DFT-PBEsol gives a neutral missing Ni atom (VNi) (3-fold site) in Ti4NbNi3Ge4 in Pm, #6 (24 atoms per supercell, pure elements as reference) a formation energy E_f of 2.0 eV.